Calculated properties

| compound | case | functional | remark | cluster binding energy per atom vs. separated adatoms on the surface (positive = bound) [eV] |
|---|---|---|---|---|
| 3-atom Nb cluster on bare β-Si3N4(0001) | minimum-energy configuration found, non-reacted with the surface | GGA-PBEsol | the same calculation in r2SCAN+rVV10 missed its lab check; a much lower form may have been missed; rests on an intact structure that is metastable against reacting with the surface; the surface is metastable, as it has a lower form | -0.40 |